Formula; Space group; System; Theory; Result
monoclinic AuClCs3I2K; Pm, No. 6; -; r²SCAN; "lowest zone-center optical phonon frequency (negative if imaginary) 21.98 cm^-1; mean electronic dielectric constant ε∞ 2.812; long-wavelength refractive index n∞ averaged over polarisation directions 1.677"
B19 AuTi; Pmma, No. 51; -1% biaxial strain in the (100) plane; LDA; calculated VBM–CBM gap 0.00 eV